breakdown of CHCHCHC already adsorbed on Al/Rh-terminated RhAl(110) into C2H2* and CHC*
functional: RPBE//rev-vdW-DF2
remark: not checked against measurements
reaction energy relative to isolated adsorbed species, without coadsorbate interactions: 0.04 eV

B segregant at the O-terminated Ir(111)/SiO2(0001) coincidence interface (SiO2 as α-quartz), 0.83 nm² of interface per solute atom, surface cell ratio 13:4, relative rotation 13.9°, residual SiO2 strain -0.4% / -0.4%
functional: PBEsol
remark: the same calculation in r2SCAN missed its lab check; an idealized interface, with no sites tried inside the SiO2; the partner has distorted; a lower, rearranged form isn't counted; the fracture surfaces are metastable; the bare oxygen-rich face may have a lower form
Rice-Wang change in cleavage work per impurity atom (negative when embrittling), impurity left on the Ir side of the cleaved interface: 1.82 eV

bare Ru(0001), tricarbonyl(trimethylenemethane)ruthenium adsorbed on a full inhibitor layer of N,N-dimethylaniline (bound by PhNMe2 → C8H10N* + ½ H2; 1.9 per nm²), less one molecule per cell,, 1.57 nm² cell, gas at 10 Pa
functional: transition-state theory on optB88-vdW//r2SCAN+rVV10
remark: not checked against measurements; with estimated vibrations
log10 θ_mol,eq (fractional, non-reactive) at 250 °C: -6.4

amorphous oxide with a metal composition of In:Ga:Zn = 1:2:1, O atom (bonded to 1 In and 2 Ga; 3.25 Å from the defect) (the higher in coupling of 2 such) at an O vacancy (charge +2; the missing O was bonded to 2 In and 1 Ga; nearest metals Ga at 2.0 Å, In at 2.0 Å, In at 2.9 Å, In at 3.4 Å and Ga at 3.5 Å)
functional: LAK on r2SCAN geometries
remark: such values missed their lab check; a learned potential made the glass; includes a lasting rearrangement of the glass
nuclear quadrupole coupling constant C_Q of ¹⁷O: 5.90 MHz

monoclinic hafnium oxide, substitutional Br on the O site, O sublattice position coordinated by 3 Hf atoms, mean separation 2.08 Å, total spin magnetization 0 μB (charge state +1), 1 μB (charge state 0)
functional: HSE06
remark: from an extrapolated curve; such barriers missed their lab check, and real ones can be far lower
classical electron-capture energy barrier from the crossing of the configuration-coordinate curves, initial charge +1: 0.02 eV
Marcus electron-capture barrier, q = +1: 0.03 eV

amorphous InGaZnO4 with a low mass density of 4.75 g cm⁻³, Ga atom (bonded to 4 O; 3.58 Å from the defect) at an O vacancy (charge +2; the missing O was bonded to 2 In and 1 Zn; nearest metals In at 2.5 Å, Zn at 2.6 Å, In at 2.7 Å, Ga at 3.3 Å and Ga at 3.6 Å)
functional: r2SCAN
remark: not checked against measurements; a learned potential made the glass; the structure isn't a minimum in HSE06; includes a lasting rearrangement of the glass; without the cell's charged background, about 0.2 eV higher per unit of positive charge; with the core hole its sign may differ
Ga 1s XPS binding energy shift (initial-state approximation) referenced to the mean of all Ga sites in the defect-free film: 0.25 eV
Ga 1s binding energy shift in the initial-state approximation, relative to the same atom without the defect: 0.22 eV

cubic diamond (carbon), N at a substitutional site, charge state +1, free-carrier scattering neglected
functional: HSE06 (partly with r2SCAN force constants) + T-matrix and Boltzmann transport
remark: the same calculation in r2SCAN missed its lab check on dopants that give free carriers
300 K lattice thermal conductivity at a defect density of 1E17 cm-3: 2620 W/(m·K)
κ_lat(300 K) at a defect concentration of 1×10¹⁸ cm⁻³: 2610 W/(m·K)
lattice thermal conductivity at 300 K for a defect concentration of 1 × 10¹⁹ cm⁻³: 2540 W/(m·K)
300 K lattice thermal conductivity at a defect density of 1E20 cm-3: 2160 W/(m·K)
lattice part of the thermal conductivity at 300 K with 1 × 10²¹ defects per cm³: 1400 W/(m·K)

iPrOH adsorbed on Mo(110), with half a layer of O in threefold hollows (2×1), adsorbed without dissociation, 0.89/nm²
functional: r2SCAN+rVV10
net charge of the adsorbed species by Bader partitioning: 0.07 e
work function change upon adsorption: -1.08 eV

reaction SnCl4(g) + e⁻ → SnCl3(g) + Cl⁻(g)
functional: B2GP-PLYP-D3(BJ)//ωB97X-D3(BJ)
remark: not checked against measurements
0 K thermochemical threshold energy: -0.02 eV

the reaction Co(iPr-dad)2(g) + Al(C2H5)3(g) → CoAl(s) + 9 C2H4(g) + 4 HCN(g) + 7/2 H2(g), iPr-dad: 1,4-diisopropyl-1,4-diazabutadiene
functional: ωB97M-V with measured sublimation enthalpies and rev-vdW-DF2's formation energy of the solid
remark: this method missed its lab check
reaction enthalpy ΔH at T = 298 K: 10.43 eV

AlN (aluminum nitride), Al on the N site, charge +2, atom: Al with 2 N at 2.08 to 2.18 Å and 4 Al at 2.25 to 2.69 Å, part of the defect
functional: r2SCAN
remark: leaves out electrons in basins with no nucleus
ground-state q_Bader(Al): 0.38 e
Δq_Bader(Al) relative to the pristine bulk: -2.02 e

LiF (100), ligand transfer F* + HCl → Cl* + HF, which hands Cl to a top Li atom (originally bonded to 5 F), 1.18 nm^2 surface supercell
functional: r2SCAN+rVV10
remark: not checked against measurements
adsorption energy before reaction (negative if bound): -0.33 eV
ΔE (separated reactants → separated products): 0.29 eV
energy change from the separated reactants to the products as adsorbed, desorption not included: -0.13 eV
desorption energy of the volatile product: 0.43 eV